{"compound": "α-cristobalite SiO2(101) with 4.9 Si-CH3 per nm²", "system": "etch step (*O)3Si(CH3) + HF(g) + NH3(g) → (*O)3SiF + CH4(g) + NH3(g) (HF replacing CH3, with NH3 as the proton's relay), 1.63 nm² slab model", "method": "rev-vdW-DF2//r2SCAN+rVV10", "remark": "r2SCAN+rVV10 missed its lab check on barriers", "activation energy E_a with respect to the adsorbed reactant state [eV]": 1.54, "transition-state energy relative to the separated reactants [eV]": 0.60, "backward barrier from the surface-bound products [eV]": 2.48}